| compound | case | method | remark | result |
|---|---|---|---|---|
| In-Ga-O in the amorphous phase (In:Ga at. ratio 2:1) | In atom (bonded to 5 O; 2.90 Å from the defect) at an O vacancy (charge +2; the missing O was bonded to 1 In and 2 Ga; nearest metals Ga at 2.6 Å, In at 2.7 Å, In at 2.9 Å, Ga at 2.9 Å and Ga at 3.5 Å) | HSE06 on r2SCAN geometries | such values missed their lab check, which had only other elements; a learned potential made the glass; includes a lasting rearrangement of the glass; the sign means little, as η is near 1 | quadrupole coupling C_Q of ¹¹⁵In 238 MHz |
| In-Ga-O in the amorphous phase (In:Ga at. ratio 1:2) | In atom (neighbours O at 2.04, 2.12, 2.15 and 2.30 Å; H at 1.81 Å; nearest metal Ga at 3.25 Å; 1.81 Å from the defect) at interstitial H (charge -1; as H on metal; nearest metals In at 1.8 Å, In at 1.9 Å, Ga at 2.6 Å, Ga at 3.0 Å and Ga at 3.1 Å) | HSE06 on r2SCAN geometries | such values missed their lab check, which had only other elements; a learned potential made the glass; usually not the lowest form at this charge; includes a lasting rearrangement of the glass | quadrupole coupling C_Q of ¹¹⁵In -315 MHz; field-gradient asymmetry η 0.51 |
| a-In–Ga–Zn–O with cation ratio In:Ga:Zn = 10:1:1 | In atom (bonded to 6 O at 2.07 to 2.48 Å) (the lower in coupling of 2 such), melt-quench model no. 6, without defects | LAK on r2SCAN geometries | such values missed their lab check, which had only other elements; a learned potential made the glass | quadrupole coupling C_Q of ¹¹⁵In 163 MHz |
| a-In–Ga–Zn–O with cation ratio In:Ga:Zn = 4:1:1 | In atom (bonded to 5 O; 2.79 Å from the defect) at an O vacancy holding two H (charge +2; as one H on metal and a hydroxyl; the missing O was bonded to 3 In; nearest metals In at 2.1 Å, In at 2.1 Å, In at 2.2 Å, In at 3.0 Å and In at 3.5 Å) | LAK on r2SCAN geometries | such values missed their lab check, which had only other elements; a learned potential made the glass; the structure isn't a minimum in HSE06 | quadrupole coupling C_Q of ¹¹⁵In 113 MHz |